monocalcium gallate in Fd-3m, No. 227, neutral H_i, supercell size: 28 atoms, reference: pure elements / MACE-MPA-0 (machine-learned potential) (remark: doubtful: the cells may differ in a second way, such as a distortion that only some of them made, so their differences needn't come from the stated change) / ΔEf: 0.1 eV
Ta2RuCoSi2 in R-3m, (11-20) surface, 5.9 Å film / r2SCAN / near-Fermi-level density of states (DOS, window half-width ≈ 0.2 eV): 0.777 states/eV per atom
zirconium selenide Zr3Se2 in I4/mmm, No. 139 / PET-MAD-S 1.6 (machine-learned potential) / lowest zone-center optical phonon frequency (negative if imaginary): 71.37 cm⁻¹
lanthanum zinc vanadium oxide La2ZnVO6 in R-3, No. 148 / PBEsol+SOC / near-Fermi-level density of states (DOS, window half-width ≈ 0.2 eV): 0.487 states/eV per atom / max. atomic spin moment ms: 0.906 μB / magnitude of the largest atomic orbital magnetic moment: 0.025 μB
TaMoN in P4/nmm, Lu substituting for Ta, 1 in 8 / r2SCAN / lattice constant a: 3.100 Å / c: 7.811 Å / mean distance between the dopant and its 5 nearest neighbours: 2.277 Å / ΔV_atom/V_atom: 1.433 %
zirconium gold tin carbide Zr4AuSnC2 in P-6m2, No. 187, Pd_Au, site fraction 1/4 / r2SCAN / substitution energy: 0.1 eV
HP2-silicon(IV) sulfide in P21/c, No. 14, Cu_Si (site 2 of 3), site fraction 1/12 / HSE06 (remark: doubtful: it includes the strain energy of another functional's geometry) / substitution energy: 4.6 eV
cesium platinum hydride Cs3PtH5 in P4/mbm, No. 127, Rb_Cs (14-fold site), site fraction 1/12 / PBEsol / substitution energy: 0.2 eV